DFT results

## regular near-interface Ge-Ge bond in a nitrided-GeO₂/Ge(001) stack, 0.1 Å from interface 2 in a-GeO₂, coordinated by 3 Ge and 1 O
HSE06 results
remark: one site in one model; not converged with the cell's size; this method missed its lab check
U_eff = E(q+1) + E(q−1) − 2E(q) at q = -1: -1.53 eV

## Si on C's site near the interface of nitrided SiO2 on the polar faces of 4H-SiC, 5.8 Å into the 4H-SiC from interface 2, the C face, (000-1), of 4H-SiC against nitrided SiO2, at a site bonded to 4 Si
TASK results
remark: one site in one model; the same calculation in HSE06 missed its lab check
U_eff = E(q+1) + E(q−1) − 2E(q) at q = +1: 0.51 eV

## interstitial C near the interface of Al2O3 on 4H-SiC(0001), 3.1 Å into the amorphous Al2O3 from interface 1, the Si face, (0001), of 4H-SiC against Al2O3, bonded to 1 Al + 2 O at charge +2, bonded to 4 Al at charge -4
HISS results
remark: one site in one model; its depth differs with its charge; the same calculation in HSE06 missed its lab check
U_eff = E(q+1) + E(q−1) − 2E(q) at q = +1: 0.00 eV
U_eff = E(q+1) + E(q−1) − 2E(q) at q = 0: 0.79 eV

## Al vacancy near the interface of pseudomorphic Al₀.₅Ga₀.₅N on GaN(0001), 6.0 Å deep in Al₀.₅Ga₀.₅N, from interface 2 (N-polar (0001̄) GaN against Al₀.₅Ga₀.₅N), 4-fold N coordinated
HISS results
remark: one site in one model; the defect moves or rebonds away from this site; includes a wider rearrangement of the stack; not converged with the cell's size; the same calculation in HSE06 missed its lab check
U_eff = E(q+1) + E(q−1) − 2E(q) at q = +3: 0.93 eV

## interstitial H near the interface of amorphous La2O3 on amorphous SiO2, 3.5 Å into the amorphous SiO2 from interface 2, bonded to 1 O at charge +1, bonded to 1 Si at charge -1
r²SCAN results
remark: one site in one model; not converged with the cell's size; its depth differs with its charge; the same calculation in HSE06 missed its lab check
U_eff = E(q+1) + E(q−1) − 2E(q) at q = 0: -4.13 eV

## Ga_As near the Al₂O₃/cation-terminated In₀.₅Ga₀.₅As(001) interface, 7.9 Å deep in In₀.₅Ga₀.₅As from its bottom cation-terminated (001) interface with Al₂O₃ (interface 2), site with 2 Ga and 2 In nearest neighbors
TASK results
remark: one site in one model; not converged with the cell's size; the same calculation in HSE06 missed its lab check
U_eff = E(q+1) + E(q−1) − 2E(q) at q = +1: 0.28 eV

## V_In near the HfO₂/In-terminated InAs(001) interface, 6.7 Å into the InAs from interface 2, the lower cation-terminated (001) face of InAs against HfO2, at a site bonded to 4 As
HISS results
remark: one site in one model; the defect moves or rebonds away from this site; the same calculation in HSE06 missed its lab check
U_eff = E(q+1) + E(q−1) − 2E(q) at q = +2: -0.76 eV
U_eff = E(q+1) + E(q−1) − 2E(q) at q = +1: 1.08 eV

## interstitial Ga near the interface of amorphous Al2O3 on amorphous InGa3Zn2O8, 6.8 Å into the amorphous InGa3Zn2O8 from interface 1, bonded to 4 O at charge +3, bonded to 1 In + 3 O at charge +1
TASK results
remark: one site in one model; includes a wider rearrangement of the stack; not converged with the cell's size; the same calculation in HSE06 missed its lab check
U_eff = E(q+1) + E(q−1) − 2E(q) at q = +2: -2.30 eV

## Ga vacancy near the SiO₂/GaN interface, polar faces, 3.9 Å into GaN from interface 2, N-polarity (0001̄) face of GaN touching SiO₂, 4 bonds to N
HSE06 results
remark: one site in one model; the defect moves or rebonds away from this site; this method missed its lab check
U_eff = E(q+1) + E(q−1) − 2E(q) at q = 0: 0.48 eV

## N-vacancy defect near the interface between Si₃N₄ and Si(111), at a depth of 3.2 Å in amorphous Si₃N₄ from interface 1, 3-fold coordinated by Si
TASK results
remark: one site in one model; the same calculation in HSE06 missed its lab check
U_eff = E(q+1) + E(q−1) − 2E(q) at q = 0: 0.60 eV

## interstitial O near the interface of SiO2 on Si3N4, 3.0 Å into the amorphous SiO2 from interface 1, bonded to 2 Si at charge 0, bonded to 2 Si at charge -2
HISS results
remark: one site in one model; the defect moves or rebonds away from this site; not converged with the cell's size; its depth differs with its charge; the same calculation in HSE06 missed its lab check
U_eff = E(q+1) + E(q−1) − 2E(q) at q = -1: 0.24 eV

## substitutional nitrogen impurity (N_O) in an amorphous oxide of In and Zn in the atomic ratio 5:1, at an O site with original In–O bond lengths of 2.04, 2.07 and 2.11 Å
DD-PBE0 results
remark: a learned potential made the glass; not checked against measurements, and a related check on crystals missed; a single hole may be bound too weakly; one site in one model; includes a lasting rearrangement of the glass
effective U of the defect: 0.01 eV